| crystal | symmetry | method | remark | result |
|---|---|---|---|---|
| ZrBrCl | R3m, No. 160 | HSE06 | - | calculated minimum direct band gap 2.00 eV |
| O3-type sodium chromium disulfide | - | r2SCAN | the magnetic order is undecided | magnetic moment 0.75 μB/atom |